First-principles data

lakargiite (calcium zirconate), K_Zr, 1 of 8 replaced
functional: DFT-PBEsol
net spin moment of the cell: 3 μB
largest spin moment on one atom: 0.518 μB

Cd3Zn4O7 (space group R3m), neutral Cd vacancy (site 2 of 3), 42-atom cell
functional: DFT-PBEsol
remark: doubtful: the moment doesn't fit the electron count, so bands are partly filled on this k-mesh
net spin moment of the cell: 1.408 μB
largest spin moment on one atom: 0.380 μB

As1 H2 In1 O5 (space group P1̄, triclinic), Sn_As, 1 of 4 replaced
functional: AM05
net spin moment of the cell: 1 μB
largest spin moment on one atom: 0.533 μB

Rb2PdSSe (space group Cmc21), neutral Rb vacancy (9-fold site), 30-atom cell
functional: DFT-r2SCAN
remark: doubtful
net spin moment of the cell: 0.996 μB

tin(II) bromide (SnBr₂) (space group P6₃/m, hexagonal), Brᵢ⁰, periodic cell with 36 atoms
functional: r2SCAN+rVV10
net spin moment of the cell: 1 μB
largest spin moment on one atom: 0.263 μB

Cs1 Hg1 Rb1 Te1 (space group F4̄3m, cubic), Te_Hg⁰, periodic cell with 32 atoms
functional: DFT-PBEsol
net spin moment of the cell: 2 μB
largest spin moment on one atom: 0.709 μB

niobium oxide arsenate (NbAsO₅) (space group P4/n, tetragonal), Zr_Nb, 1 of 4 replaced
functional: DFT-PBEsol
net spin moment of the cell: 1 μB
largest spin moment on one atom: 0.445 μB

calcium stannate (CaSnO₃) (space group R3̄, rhombohedral), Ag_Sn, 1 of 6 replaced
functional: rev-vdW-DF2
net spin moment of the cell: 1 μB
largest spin moment on one atom: 0.264 μB